Computed values

molybdenum monoboride [Pnma, orthorhombic]
functional: r2SCAN+SOC
formation energy from the elements: -0.48 eV per atom
observed: MoB (phase not stated): formation enthalpy -88 kJ/mol

MgBeSi2As4 [I-4, tetragonal], Sn-on-Si substitution (SnSi) (site 2 of 2), 1 of 16 replaced
functional: r2SCAN+SOC
remark: doubtful: it includes the strain energy of another functional's geometry
ΔE_sub: 0.02 eV

PbZn3S4 [P-43m, no. 215], B dopant on a Zn site, 1 in every 12 substituted
functional: r2SCAN+rVV10
calculated max. energy gap near EF: 0.889 eV
calculated ε(lowest unoccupied) − ε(highest occupied): 0.000 eV

Ru3PtGa4 [R-3m, rhombohedral]
functional: r2SCAN+SOC
DOS within ~0.4 eV of EF: 0.342 states/eV per atom

Ir2Pt [P-3m1, trigonal], (0001) surface, thickness t = 13.4 Å
functional: OFR2
DOS within ~0.2 eV of EF: 1.439 states/eV per atom

magnesium selenide [P3121, trigonal]
functional: MACE-MPA-0 (machine-learned potential)
mean atomic volume: 20.8 Å³ per atom

Y3Zr2N4 [P-3m1, trigonal], W-on-Zr substitution (WZr), 1 of 8 replaced
functional: r2SCAN+rVV10
DOS within ~0.4 eV of EF: 0.369 states/eV per atom

Hf5Ru4Zn [P4/mmm], neutral Zn vacancy, 40-atom cell
functional: DFT-r2SCAN
DOS within ~0.4 eV of EF: 0.304 states/eV per atom